First-principles data

Crystal & Case & Functional & Remark & Energy of the heaped or upright form less the flat-lying form [eV] \\
\hline
In_5 on graphene & unreacted with the surface & rev-vdW-DF2 & the same calculation in r2SCAN+rVV10 missed its lab check & 0.01 \\
a 4-atom Ta cluster on bare α-Al2O3(0001) & unreacted with the surface & HSE06+D3(BJ)//r2SCAN+rVV10 & the same calculation in r2SCAN+rVV10 missed its lab check; the flat form isn't level & 0.57 \\
6-atom Ni nanocluster on the CH3-capped Si(111) surface, one CH3 per top Si atom & unreacted with the surface & HSE06+D3(BJ)//r2SCAN+rVV10 & the same calculation in r2SCAN+rVV10 missed its lab check; may include a change of the surface itself; an atom lies within the surface; a larger cell may hold a lower, longer shape; rests on an intact structure that is metastable against reacting with the surface; the flat form isn't level & 0.20 \\
Sb4 cluster on Mo(110) & unreacted with the surface & RPBE & the same calculation in r2SCAN+rVV10 missed its lab check; a much lower form may have been missed & 3.90 \\
a 6-atom Al cluster on Ru(0001), with a full layer of H in fcc hollows & unreacted with the surface & RPBE & the same calculation in r2SCAN+rVV10 missed its lab check; a larger cell may hold a lower, longer shape; rests on an intact structure that is metastable against reacting with the surface & 0.00 \\
Ni_5 cluster on low-cristobalite SiO2(101) with 4.9 single silanol groups per square nanometre & unreacted with the surface & r2SCAN+rVV10 & this method missed its lab check; may include a change of the surface itself; rests on an intact structure that is metastable against reacting with the surface & -0.96 \\
clean m-HfO2(-111) surface with an adsorbed Au_6 cluster & unreacted with the surface & rev-vdW-DF2 & the same calculation in r2SCAN+rVV10 missed its lab check; rests on an intact structure that is metastable against reacting with the surface; the flat form isn't level & -0.26 \\
Au_3 cluster on the clean TaC(100) surface & unreacted with the surface & r2SCAN+rVV10 & this method missed its lab check & 0.42 \\
Al_3 on clean Ge(100)-p(2×2) with buckled dimers & unreacted with the surface & rev-vdW-DF2 & the same calculation in r2SCAN+rVV10 missed its lab check; may include a change of the surface itself & 1.41 \\
Co_5 cluster on the clean TiC(100) surface & unreacted with the surface & r2SCAN+rVV10 & this method missed its lab check; rests on an intact structure that is metastable against reacting with the surface & -0.12 \\
Ir_3 on one layer of hexagonal BN (h-BN) & unreacted with the surface & rev-vdW-DF2 & the same calculation in r2SCAN+rVV10 missed its lab check & -0.64 \\
2-atom Ru cluster on clean beta-phase Mo2N(001) & unreacted with the surface & DFT (PBEsol) & the same calculation in r2SCAN+rVV10 missed its lab check; rests on an intact structure that is metastable against reacting with the surface & 2.51 \\
Pt_2 cluster on the clean TiN(100) surface & unreacted with the surface & DFT (PBEsol) & the same calculation in r2SCAN+rVV10 missed its lab check & 0.46 \\
cluster of 5 Ir atoms on the clean rutile TiO2(110) surface & unreacted with the surface & r2SCAN+rVV10 & this method missed its lab check; depends on the slab's thickness & -1.16 \\
Sn_4 cluster on the clean AlN(10-10) surface & unreacted with the surface & rev-vdW-DF2 & the same calculation in r2SCAN+rVV10 missed its lab check & 0.99 \\
Co4 cluster on Ti(0001) & unreacted with the surface & DFT (PBEsol) & the same calculation in r2SCAN+rVV10 missed its lab check; includes a change of the slab's own moment; the program warned about an electronic state; the slab's magnetism may be an artefact; its magnetic state differs between methods & 2.67 \\